Computed values

With r2SCAN+U, we obtain for Na2BaU2O7 (I4/mmm) a shear elastic modulus of 47.9 GPa, a Young's modulus E of 122 GPa, a Poisson's ratio (μ) of 0.28, a ρ_calc of 6.71 g/cm3, a bulk modulus B of 80.7 GPa and an elastic anisotropy index Aᵁ of 0.80. With r2SCAN+U, we obtain for trigonal BaSrVF6 (P-31c) a shear elastic modulus of 16.2 GPa, a Young's modulus E of 44.1 GPa, a Poisson's ratio (μ) of 0.36, a ρ_calc of 3.92 g/cm3, a bulk modulus B of 48.8 GPa and an elastic anisotropy index Aᵁ of 2.2. With DFT-r2SCAN, we obtain for orthorhombic FeGeO (Amm2) a shear elastic modulus of 36.7 GPa, a Young's modulus E of 97.3 GPa, a Poisson's ratio (μ) of 0.33, a ρ_calc of 6.09 g/cm3, a bulk modulus B of 92.8 GPa and an elastic anisotropy index Aᵁ of 0.59. Calculations on SmPdAs (P63mc) with DFT-r2SCAN yield a shear elastic modulus of 43.0 GPa, a Young's modulus E of 114 GPa, a Poisson's ratio (μ) of 0.32, a ρ_calc of 8.83 g/cm3, a bulk modulus B of 99.7 GPa and an elastic anisotropy index Aᵁ of 0.24. Calculations on orthorhombic Ba2Ni2Ag (Immm) with DFT-r2SCAN yield a shear elastic modulus of 12.9 GPa, a Young's modulus E of 33.5 GPa, a Poisson's ratio (μ) of 0.30, a ρ_calc of 6.69 g/cm3, a bulk modulus B of 20.7 GPa and an elastic anisotropy index Aᵁ of 3.3. With DFT-r2SCAN, we obtain for Ti3V3Pt2 (Pmm2) a shear elastic modulus of 98.4 GPa, a Young's modulus E of 251 GPa, a Poisson's ratio (μ) of 0.28, a ρ_calc of 9.67 g/cm3, a bulk modulus B of 186 GPa and an elastic anisotropy index Aᵁ of 0.09. With DFT-r2SCAN, we obtain for trigonal BaAgAu2Zn2 (P-3m1) a shear elastic modulus of 24.9 GPa, a Young's modulus E of 66.4 GPa, a Poisson's ratio (μ) of 0.33, a ρ_calc of 9.65 g/cm3, a bulk modulus B of 64.6 GPa and an elastic anisotropy index Aᵁ of 0.17. With DFT-r2SCAN, we obtain for orthorhombic Ba2Ag4In5 (Fmmm) a shear elastic modulus of 20.5 GPa, a Young's modulus E of 54.1 GPa, a Poisson's ratio (μ) of 0.32, a ρ_calc of 7.22 g/cm3, a bulk modulus B of 48.0 GPa and an elastic anisotropy index Aᵁ of 0.72. With DFT-r2SCAN, we obtain for tetragonal NiCuBi (P4/nmm) a shear elastic modulus of 34.6 GPa, a Young's modulus E of 92.4 GPa, a Poisson's ratio (μ) of 0.33, a ρ_calc of 11 g/cm3, a bulk modulus B of 92.8 GPa and an elastic anisotropy index Aᵁ of 0.31. Calculations on hexagonal Sc2CrAl3 (P63/mmc) with DFT-r2SCAN yield a shear elastic modulus of 79.7 GPa, a Young's modulus E of 186 GPa, a Poisson's ratio (μ) of 0.17, a ρ_calc of 3.44 g/cm3, a bulk modulus B of 93.7 GPa and an elastic anisotropy index Aᵁ of 0.01. With r2SCAN+rVV10, we obtain for monoclinic MgSb2S4 (C2/m) a shear elastic modulus of 14.6 GPa, a Young's modulus E of 37.1 GPa, a Poisson's ratio (μ) of 0.27, a ρ_calc of 3.64 g/cm3, a bulk modulus B of 24.2 GPa and an elastic anisotropy index Aᵁ of 2.7. With DFT-r2SCAN, we obtain for ZrMn2C2 (P-3m1) a shear elastic modulus of 128 GPa, a Young's modulus E of 324 GPa, a Poisson's ratio (μ) of 0.26, a ρ_calc of 6.87 g/cm3, a bulk modulus B of 229 GPa and an elastic anisotropy index Aᵁ of 0.35. With DFT-r2SCAN, we obtain for hexagonal Y3Au2In3 (P-62m) a shear elastic modulus of 36.3 GPa, a Young's modulus E of 94.4 GPa, a Poisson's ratio (μ) of 0.30, a ρ_calc of 8.60 g/cm3, a bulk modulus B of 77.8 GPa and an elastic anisotropy index Aᵁ of 0.76. Calculations on Rh4PtZn5 (P4/mmm) with DFT-r2SCAN yield a shear elastic modulus of 81.8 GPa, a Young's modulus E of 216 GPa, a Poisson's ratio (μ) of 0.32, a ρ_calc of 11.5 g/cm3, a bulk modulus B of 198 GPa and an elastic anisotropy index Aᵁ of 0.70. With DFT-r2SCAN, we obtain for trigonal Eu3Cu2Zn2P4 (P-3m1) a shear elastic modulus of 51.6 GPa, a Young's modulus E of 126 GPa, a Poisson's ratio (μ) of 0.22, a ρ_calc of 6.48 g/cm3, a bulk modulus B of 75.3 GPa and an elastic anisotropy index Aᵁ of 0.22. Calculations on tetragonal MgNi4Al8 (I4/mmm) with DFT-r2SCAN yield a shear elastic modulus of 76.6 GPa, a Young's modulus E of 192 GPa, a Poisson's ratio (μ) of 0.26, a ρ_calc of 4.39 g/cm3, a bulk modulus B of 131 GPa and an elastic anisotropy index Aᵁ of 0.23. With r2SCAN+rVV10, we obtain for SiNF (Pmn21) a shear elastic modulus of 56.4 GPa, a Young's modulus E of 138 GPa, a Poisson's ratio (μ) of 0.22, a ρ_calc of 3.01 g/cm3, a bulk modulus B of 47.6 GPa and an elastic anisotropy index Aᵁ of 7.3. Calculations on hexagonal TiPdZn (P63/mmc) with DFT-r2SCAN yield a shear elastic modulus of 56.4 GPa, a Young's modulus E of 150 GPa, a Poisson's ratio (μ) of 0.33, a ρ_calc of 8.25 g/cm3, a bulk modulus B of 148 GPa and an elastic anisotropy index Aᵁ of 1.1. Calculations on hexagonal Ba4Rh2CuZn (P-6m2) with r2SCAN+rVV10 yield a shear elastic modulus of 5.4 GPa, a Young's modulus E of 15.0 GPa, a Poisson's ratio (μ) of 0.39, a ρ_calc of 5.19 g/cm3, a bulk modulus B of 19.5 GPa and an elastic anisotropy index Aᵁ of 16. With DFT-r2SCAN, we obtain for cubic Co2GaGe (Fm-3m) a shear elastic modulus of 56.7 GPa, a Young's modulus E of 154 GPa, a Poisson's ratio (μ) of 0.36, a ρ_calc of 9.17 g/cm3, a bulk modulus B of 182 GPa and an elastic anisotropy index Aᵁ of 0.06. With DFT-r2SCAN, we obtain for rhombohedral Sr3WO6 (R-3) a shear elastic modulus of 38.5 GPa, a Young's modulus E of 103 GPa, a Poisson's ratio (μ) of 0.33, a ρ_calc of 5.63 g/cm3, a bulk modulus B of 103 GPa and an elastic anisotropy index Aᵁ of 0.33. With r2SCAN+U, we obtain for double perovskite Ca2NiWO6 a shear elastic modulus of 79.2 GPa, a Young's modulus E of 204 GPa, a Poisson's ratio (μ) of 0.29, a ρ_calc of 6.05 g/cm3, a bulk modulus B of 160 GPa and an elastic anisotropy index Aᵁ of 0.08. Calculations on orthorhombic YbMgPd (Pnma) with DFT-r2SCAN yield a shear elastic modulus of 26.4 GPa, a Young's modulus E of 69.5 GPa, a Poisson's ratio (μ) of 0.32, a ρ_calc of 7.82 g/cm3, a bulk modulus B of 63.9 GPa and an elastic anisotropy index Aᵁ of 0.46. With DFT-r2SCAN, we obtain for orthorhombic Mg2Pt3In (Cmmm) a shear elastic modulus of 70.3 GPa, a Young's modulus E of 183 GPa, a Poisson's ratio (μ) of 0.30, a ρ_calc of 12.8 g/cm3, a bulk modulus B of 151 GPa and an elastic anisotropy index Aᵁ of 0.31. Calculations on tI32-BaGe3 with DFT-r2SCAN yield a shear elastic modulus of 35.8 GPa, a Young's modulus E of 85.7 GPa, a Poisson's ratio (μ) of 0.20, a ρ_calc of 5.99 g/cm3, a bulk modulus B of 46.6 GPa and an elastic anisotropy index Aᵁ of 0.07. Calculations on trigonal MgZrSb2 (P-3m1) with r2SCAN+rVV10 yield a shear elastic modulus of 37.7 GPa, a Young's modulus E of 95.4 GPa, a Poisson's ratio (μ) of 0.26, a ρ_calc of 5.89 g/cm3, a bulk modulus B of 67.5 GPa and an elastic anisotropy index Aᵁ of 0.55. With DFT-r2SCAN, we obtain for triclinic Lu3TaO7 (P-1) a shear elastic modulus of 89.3 GPa, a Young's modulus E of 229 GPa, a Poisson's ratio (μ) of 0.28, a ρ_calc of 9.72 g/cm3, a bulk modulus B of 170 GPa and an elastic anisotropy index Aᵁ of 0.36. Calculations on tetragonal LaMnRuP2 (I-4m2) with DFT-r2SCAN yield a shear elastic modulus of 52.2 GPa, a Young's modulus E of 136 GPa, a Poisson's ratio (μ) of 0.30, a ρ_calc of 6.70 g/cm3, a bulk modulus B of 110 GPa and an elastic anisotropy index Aᵁ of 0.54. With DFT-r2SCAN, we obtain for cubic KClO4 (F-43m) a shear elastic modulus of 9.0 GPa, a Young's modulus E of 23.2 GPa, a Poisson's ratio (μ) of 0.29, a ρ_calc of 2.22 g/cm3, a bulk modulus B of 18.0 GPa and an elastic anisotropy index Aᵁ of 0.20. Experiment gives KClO4 (F-43m) a density of 2.177 g/cm³ (cubic, 613 K, X-ray density, X-ray powder diffraction). Experiment gives KClO4 (Pnma) a bulk modulus of 19.3 GPa. Calculations on cubic Sc4GeAs3 (Pm-3m) with DFT-r2SCAN yield a shear elastic modulus of 48.5 GPa, a Young's modulus E of 123 GPa, a Poisson's ratio (μ) of 0.27, a ρ_calc of 4.80 g/cm3, a bulk modulus B of 88.9 GPa and an elastic anisotropy index Aᵁ of 0.91. Calculations on tetragonal Ag3GeTe4 (I-42m) with r2SCAN+rVV10 yield a shear elastic modulus of 9.7 GPa, a Young's modulus E of 27.2 GPa, a Poisson's ratio (μ) of 0.41, a ρ_calc of 6.17 g/cm3, a bulk modulus B of 49.0 GPa and an elastic anisotropy index Aᵁ of 1.2. Calculations on orthorhombic LaYInSn (Amm2) with DFT-r2SCAN yield a shear elastic modulus of 34.6 GPa, a Young's modulus E of 87.0 GPa, a Poisson's ratio (μ) of 0.26, a ρ_calc of 6.31 g/cm3, a bulk modulus B of 59.7 GPa and an elastic anisotropy index Aᵁ of 0.69.